First-principles data

crystal; space group; case; functional; result
1T-PtS₂; -; atomically thin sheet, 2-layer-thick film; LDA; electron affinity 5.07 eV
Ge₂IrPd(010) surface; No. 26; thickness t = 18.6 Å; r2SCAN; surface energy 1.58 J/m2